| Crystal | Space group | System | Method | Calculated min. direct gap [eV] |
|---|---|---|---|---|
| RaNiCl6 | #166 | at the lattice parameters of RaPdCl6 | HSE06 hybrid DFT | 1.450 |
| CH5NS2 | #7 | P = 4 GPa | vdW-DF3-opt2 | 1.162 |
| C6H3I2NSe3 | P-1 | - | HSE06+D3(BJ) | 0.736 |
| Bi2AlS4I | #12 | - | DFT-LDA | 1.524 |
| wolframite-type gallium tantalate | - | biaxial ε∥ = -2%, (010) plane | DD-RSH-CAM | 6.824 |
| Ga2AlPAs2 | #44 | biaxial ε∥ = -3%, (010) plane | DFT-LDA | 0.970 |
| CdSbO2F | P21/m | +1% uniaxial strain along [010] | r²SCAN+rVV10 | 2.473 |
| copper(I) dicyanamide | #63 | - | DD-r²SCANH | 4.403 |
| C13H16Ru | #19 | P = 8 GPa | HISS | 4.566 |
| InB3P3As | #8 | (001) biaxial strain, ε∥ = +1%, ε⊥ = 0 | HSE06 hybrid DFT | 0.937 |
| Bi5SbS4Te5 | #156 | (0001) biaxial strain, ε∥ = +2%, ε⊥ = 0 | r²SCAN+D3(BJ) | 0.393 |
| MgCd5Te6 | #156 | at the lattice parameters of MgZn5Te6 | HSE06 hybrid DFT | 2.306 |